Q: What does RPBE//rev-vdW-DF2 give for H adatom on Ru(0001) precovered with 2.5 CN per nm² (supercell area of 1.59 nm²) (remark: the same calculation in rev-vdW-DF2 missed its lab check on clean surfaces; the clean surface's cell may differ in width)?
A: The change in adsorption energy from the clean surface (positive if weaker) is 0.04 eV.

Q: What does r2SCAN+rVV10//rev-vdW-DF2 give for N2H4 adsorbed on the Mo(110) surface with 2.3 preadsorbed Cp ligands per nm² (supercell area of 1.75 nm²) (remark: the same calculation in rev-vdW-DF2 missed its lab check on clean surfaces; the clean surface's cell may differ in width)?
A: The change in adsorption energy from the clean surface (positive if weaker) is 0.51 eV.